Computed values

a (010)-oriented AgTlTe surface (#62) (7.3 Å slab) was studied in DFT (PBEsol), where its surface energy σ equals 0.29 J m⁻². Within DFT-LDA, a (110)-oriented zinc-blende AlP surface (#216) (7.7 Å slab) is found to have a surface energy σ of 1.07 J m⁻². Within DFT (PBEsol), a (001)-oriented beta-MnB surface (6.1 Å slab) is found to have a surface energy σ of 3.70 J m⁻². Within DFT (PBE), the (11-20) surface of LiPt (P-6m2) (8.3 Å film) is found to have a surface energy σ of 1.47 J m⁻². Within PET-OMAD-S (machine-learned potential), the (110) surface of TiTaSi4 (F222) (6.2 Å film) is found to have a surface energy σ of 2.62 J m⁻². a (100)-oriented SnSiO4 surface (#31) (7.4 Å slab) was studied in DFT (PBEsol), where its surface energy σ equals 1.64 J m⁻². Within PW91, a (110)-oriented rock-salt InSe surface (#225) (6.3 Å slab) (remark: doubtful: it includes the strain energy of another functional's geometry) is found to have a surface energy σ of 0.28 J m⁻². The (100) surface of MnP-type PdSi (Pnma) (8.3 Å film) was studied in DFT (PBE), where its surface energy σ equals 1.55 J m⁻². Within rSCAN, the (110) surface plane of griceite (LiF) (12.9 Å slab) is found to have a surface energy σ of 0.93 J m⁻². As measured, LiF (Fm-3m) has a surface energy of 0.34 J/m² (experimental). a (0001)-oriented D019 Mg3Cd surface (12.7 Å slab) was studied in DFT (PBE), where its surface energy σ equals 0.56 J m⁻². a (100)-oriented YNi2B2C surface (#139) (3.5 Å slab) was studied in RPBE (remark: doubtful: it includes the strain energy of another functional's geometry), where its surface energy σ equals 1.89 J m⁻². Within DFT (PBEsol), a (010)-oriented CdZnO2 surface (#26) (18.0 Å slab) is found to have a surface energy σ of 0.86 J m⁻². Within EAM (force field), the (110) surface of B2 CoAl (Pm-3m) (8.0 Å film) is found to have a surface energy σ of 1.16 J m⁻². Within AM05, a (110)-oriented RuFe2Ni surface (#123) (8.4 Å slab) (remark: doubtful: it includes the strain energy of another functional's geometry) is found to have a surface energy σ of 2.56 J m⁻². Within DFT (PBE), a (010)-oriented Al3P2As surface (#44) (17.8 Å slab) is found to have a surface energy σ of 0.89 J m⁻². Within r2SCAN meta-GGA, a (010)-oriented WNbO4 surface (#65) (14.1 Å slab) is found to have a surface energy σ of 1.27 J m⁻².